Computed values

ωB97M-V//ωB97X-D3(BJ) gives the gas-phase dissociative electron attachment e⁻ + TiCl(NH2) → Ti(NH2)⁻ + Cl (remark: not checked against measurements) a thermochemical threshold energy at 0 K of 4.36 eV.
CCSD(T)//ωB97X-D3(BJ) gives the gas-phase dissociative electron attachment e⁻ + ZrCl2(NMe2) → ZrCl(NMe2)⁻ + Cl (remark: not checked against measurements) a thermochemical threshold energy at 0 K of 4.49 eV.
ωB97M-V//ωB97X-D3(BJ) gives the gas-phase dissociative ionization e⁻ + MoCp(OMe)2 → MoCp(OMe)⁺ + OCH3 + 2 e⁻ (remark: not checked against measurements) a thermochemical threshold energy at 0 K of 9.27 eV.
PBE0-D3(BJ)//ωB97X-D3(BJ) predicts that the gas-phase dissociative ionization e⁻ + ZnEt2(thf) → ZnEt(thf) + C2H5⁺ + 2 e⁻ (thf: tetrahydrofuran) (remark: not checked against measurements) has a thermochemical threshold energy at 0 K of 10.93 eV.
PBE0-D3(BJ)//ωB97X-D3(BJ) gives the gas-phase dissociative ionization e⁻ + ScCl2(SMe) → ScCl2 + SMe⁺ + 2 e⁻ (remark: not checked against measurements) a thermochemical threshold energy at 0 K of 12.85 eV.
PBE0-D3(BJ)//ωB97X-D3(BJ) gives e + ZrF4(NH3) → NH3 + ZrF4+ + 2e (dissociative ionization, gas phase) (remark: not checked against measurements) a thermochemical threshold energy at 0 K of 14.57 eV.
ωB97M-V//ωB97X-D3(BJ) gives dissociative electron attachment to gas-phase CHF2Br yielding F⁻ and CHFBr (remark: not checked against measurements) a thermochemical threshold energy at 0 K of 1.73 eV.
CCSD(T)//ωB97X-D3(BJ) predicts that the gas-phase ion-pair formation e⁻ + GaH2(OSiMe3) → GaH(OSiMe3)⁺ (rearranged) + H⁻ + e⁻ (remark: not checked against measurements) has a thermochemical threshold energy at 0 K of 9.49 eV.
PBE0-D3(BJ)//ωB97X-D3(BJ) gives the gas-phase electron-impact dissociative ionization e + OsO3F2 → OsO2F2⁺ + O + 2e (remark: not checked against measurements) a thermochemical threshold energy at 0 K of 13.80 eV.
ωB97M-V//ωB97X-D3(BJ) gives the gas-phase dissociative ionization e⁻ + InEt3 → InEt2 + C2H5⁺ + 2 e⁻ (remark: not checked against measurements) a thermochemical threshold energy at 0 K of 10.46 eV.
PBE0-D3(BJ)//ωB97X-D3(BJ) predicts that the gas-phase dissociative electron attachment e⁻ + VH4 → VH3 + H⁻ (remark: not checked against measurements) has a thermochemical threshold energy at 0 K of 0.98 eV.
B2GP-PLYP-D3(BJ)//ωB97X-D3(BJ) predicts that the gas-phase ion-pair formation e⁻ + AlH2(SMe) → AlH(SMe)⁺ + H⁻ + e⁻ (remark: not checked against measurements) has a thermochemical threshold energy at 0 K of 9.83 eV.
B2GP-PLYP-D3(BJ)//ωB97X-D3(BJ) gives the gas-phase dissociative electron attachment e⁻ + Sb(vinyl)2 → Sb(vinyl)⁻ + C2H3 (remark: not checked against measurements) a thermochemical threshold energy at 0 K of 1.56 eV.
PBE0-D3(BJ)//ωB97X-D3(BJ) predicts that the gas-phase dissociative electron attachment e⁻ + TiClBr → TiCl⁻ + Br (remark: not checked against measurements) has a thermochemical threshold energy at 0 K of 3.33 eV.
ωB97M-V//ωB97X-D3(BJ) predicts that the gas-phase dissociative ionization e⁻ + AsCl2(OEt) → AsCl(OEt)⁺ + Cl + 2 e⁻ (remark: not checked against measurements) has a thermochemical threshold energy at 0 K of 11.00 eV.
CCSD(T)//ωB97X-D3(BJ) gives the electron-induced dipolar dissociation of gaseous WO2(NH2)2 into O⁻ and WO(NH2)2⁺ (remark: not checked against measurements) a thermochemical threshold energy at 0 K of 12.88 eV.
ωB97M-V//ωB97X-D3(BJ) gives the gas-phase dissociative electron attachment e⁻ + SiMe3(NCO) → SiMe2(NCO) + CH3⁻ (remark: not checked against measurements) a thermochemical threshold energy at 0 K of 4.00 eV.
CCSD(T)//ωB97X-D3(BJ) gives the gas-phase dissociative ionization e⁻ + SiCl(NHMe) → Si(NHMe) + Cl⁺ + 2 e⁻ (remark: not checked against measurements) a thermochemical threshold energy at 0 K of 17.38 eV.
r²SCAN-D4//ωB97X-D3(BJ) gives the dissociative (e,2e) reaction of gas-phase C2H3Cl leading to atomic H and rearranged CHClCH⁺ (parent molecule: chloroethylene) a thermochemical threshold energy at 0 K of 12.56 eV.
r²SCAN-D4//ωB97X-D3(BJ) gives the gas-phase dissociative electron attachment e⁻ + Ti(SiCl3)Cl3 → TiCl3 + SiCl3⁻ (remark: not checked against measurements) a thermochemical threshold energy at 0 K of -0.90 eV.
r²SCAN-D4//ωB97X-D3(BJ) predicts that dissociative electron attachment to gas-phase CCl2I yielding Cl⁻ and CClI (remark: not checked against measurements) has a thermochemical threshold energy at 0 K of -0.42 eV.
CCSD(T)//ωB97X-D3(BJ) predicts that the gas-phase electron-impact dissociative ionization e + SnBrI3 → SnBrI2⁺ + I + 2e (remark: not checked against measurements) has a thermochemical threshold energy at 0 K of 10.09 eV.
B2GP-PLYP-D3(BJ)//ωB97X-D3(BJ) predicts that dissociative electron attachment to gas-phase GeH2Br yielding H⁻ and GeHBr (remark: not checked against measurements) has a thermochemical threshold energy at 0 K of 1.36 eV.
ωB97M-V//ωB97X-D3(BJ) gives the electron-induced dipolar dissociation of gaseous SiF2Cl into Cl⁻ and SiF2⁺ (remark: not checked against measurements) a thermochemical threshold energy at 0 K of 9.67 eV.